Simulation summary

cubic BP(110) with a TiO2(110) (P4_2/mnm) overlayer by r2SCAN+rVV10 → interfacial work of separation 0.79 J m-2, shortest film–substrate distance 1.46 Å, interface dipole barrier 0.03 eV
rhombohedral TlBiS2(10-11) with a hexagonal AlN(10-10) overlayer by r2SCAN+rVV10 → interfacial work of separation 1.07 J m-2, shortest film–substrate distance 2.27 Å, interface dipole barrier 0.25 eV